Simulation summary

r2SCAN+rVV10 predicts that a free-standing (111) film of 4 cation layers cut from polar orthorhombic (Pca21) Hf0.5Zr0.5O2 (polar axis c, Hf and Zr in alternate planes, with 4 H2O taken up on each face and 1 × (H⁺ taken off on the positive face and H⁺ added on the negative face) per 45 Å² cell) (remark: the same calculation in HSE06 missed its lab check; some molecules are loosely bound and turn easily; sensitive to the arrangement of H; the k-mesh can miss a band edge) has an ionization energy from the bulk VBM at the positive polar surface of 5.93 eV and an IE from the bulk valence band edge (P⁻ face) of 5.32 eV.
one-shot HSE06 on r2SCAN+rVV10 orbitals and geometries gives a Pca2_1 ZrO2 (100) slab in vacuum (6 cation layers) (c-axis polarization, 2 HCl added to each side of the slab, in-plane cell area 26 Å²) (remark: not checked against measurements; sensitive to the arrangement of H; the k-mesh can miss a band edge) a VBM depth below the mean vacuum level of the two faces of 8.66 eV, an average electron affinity (EA) of the top and bottom surfaces of 3.96 eV and a computed E_g (counting any surface states) of 4.7 eV.
HSE06 on r2SCAN+rVV10 geometries predicts that a free-standing (001) film of 6 cation layers cut from monoclinic (P21/c) HfO2 (with 2 NH3 taken up on each face per 26 Å² cell) (remark: this method missed its lab check; sensitive to the arrangement of H; the k-mesh can miss a band edge) has an ionization energy from the bulk VBM averaged over both surfaces of 5.21 eV.